Calculated properties

The (11-20) surface of Mg2Zn7 (space group R-3m) was studied in r2SCAN (remark: perhaps lowered by a distortion), where its surface energy equals 0.91 J/m².
the GaSc16Ge7Se32 (111) surface (space group P-43m) was studied in PBEsol, where its surface energy equals 0.52 J/m².
Within r2SCAN, the VLa16Si11 (100) surface (space group P-4) is found to have a surface energy of 0.86 J/m².
Within r2SCAN, the (110) surface of K3InP2 (space group Ibam) is found to have a surface energy of 0.35 J/m².
the InNi4 (121) surface (space group I4/m) was studied in r2SCAN, where its surface energy equals 1.55 J/m².
the Zn11Gd3 (121) surface (space group Immm) was studied in r2SCAN, where its surface energy equals 1.31 J/m².
Within r2SCAN+D4, the HfTeSe (01-13) surface (space group P3m1) is found to have a surface energy of 0.38 J/m².
the Ga5Ti2Zr (114) surface (space group I4/mmm) was studied in r2SCAN+rVV10, where its surface energy equals 1.70 J/m².